First-principles data

* ZnSiO3 in R3c: PBEsol hole mass (harmonic mean over directions) 1.989 m_e, shear modulus (Hill average) 145.7 GPa, Young's modulus (Hill average) 365.6 GPa, elastic constant C11 510.6 GPa, elastic constant C12 190.4 GPa, elastic constant C13 123.3 GPa
* ordered Rb₀.₅K₀.₅BaP in P-4m2, 1/1 SL: PET-OMat-S (machine-learned potential) volume 38.9 Å³/atom
* Mg₂LiY in P4/mmm, 3/3 SL: MACE-MPA-0 (machine-learned potential) volume 24.3 Å³/atom
* CuHg₂BSe₄ in I-4: HSE06 onset of strong absorption (10 per μm) 1.831 eV, reflectance at 589 nm 32.59 %, refractive index at 589 nm 3.534, extinction coefficient at 589 nm 0.644, refractive index at 193 nm 2.173, extinction coefficient at 193 nm 1.840